{"formula": "ScSi", "sg": "Cmcm", "case": "0.2 at.% excess Sc", "xc": "RPBE + dilute-defect thermodynamics", "remark": "the same calculation in r2SCAN missed its lab check on diffusion in compounds", "effective activation energy of Sc vacancy diffusion along the c axis at 300 °C (formation + migration) [eV]": 5.60, "effective activation energy of Si vacancy diffusion along the c axis at 300 °C (formation + migration) [eV]": 0.97, "apparent c-axis diffusion activation energy at 300 °C, Sc antisite–vacancy complex mechanism, formation plus migration [eV]": 1.74, "Q_eff for c-axis diffusion via divacancies at 300 °C, E_f + Em [eV]": 4.41, "Q_eff (Sc interstitial, ∥ c, 300 °C), formation plus migration [eV]": 4.78, "Q_eff (Si interstitial, ∥ c, 300 °C), formation plus migration [eV]": 5.88}